DFT results

Within DFT-HSE06, the Al_Ga-Mg_Ga complex in wurtzite GaN [#186] (charge 0, spin 1/2, about C1 symmetry, nucleus: N with 3 Ga at 1.90 to 1.91 Å and 1 Mg at 2.05 Å, with the most spin) (remark: may not be the lowest state of this charge; not fully relaxed; the cell is far too small for this state) is found to have a principal ¹⁴N hyperfine value (smallest in size) of -1.22 MHz, a principal ¹⁴N hyperfine value (middle in size) of -1.22 MHz, a principal ¹⁴N hyperfine value (largest in size) of 7.95 MHz and a core-polarization part of the isotropic ¹⁴N hyperfine coupling of -3.12 MHz.

Within DFT-r2SCAN, an O atom (bonded to 1 In, 1 Ga and 1 Zn; 3.37 Å from the defect) at interstitial H (charge -1; as a hydroxyl; nearest metals Zn at 2.3 Å, In at 2.4 Å, In at 2.5 Å, In at 3.0 Å and In at 3.2 Å) in amorphous In-Ga-Zn oxide (In:Ga:Zn = 3:1:1) (remark: such values missed their lab check; a learned potential made the glass; it may ionize in a larger cell; metals trap two of the electrons, and in HSE06 such forms are almost never as stable as charge +1) is found to have a quadrupole coupling C_Q of ¹⁷O of 5.78 MHz and a field-gradient asymmetry η of 0.26.

Within r²SCAN+rVV10 on rescaled rev-vdW-DF2 geometries, outward diffusion of F at the Ni/Si-terminated NiSi(111) surface (axes b < a < c, 1.3 F atoms/nm², from its most stable site up to 2.15 Å deep to that on the surface) (remark: not checked against measurements; a host atom moved far off its site; metastable, as a structure with a displaced host atom lies lower; a whole plane shifted sideways, so it may depend on the slab's size; a lower minimum on the inner side makes the barrier from there higher; the saddle leads to a state with a displaced host atom; not the effective barrier, as the route passes a lower minimum that would trap the atom) is found to have an energy of the saddle point relative to the starting site (without zero-point energy) of 0.09 eV.

Within ωB97M(2) with measured sublimation enthalpies, the reaction Ru(hfac)2(CO)2(g) + 3/2 CH3OH(g) → Ru(s) + 4 CF3CHO(g) + C2H4(g) + 7/2 CO(g) (hfac: hexafluoroacetylacetonate) (remark: the same calculation in ωB97M-V missed its lab check) is found to have a reaction enthalpy at 298 K of 4.73 eV.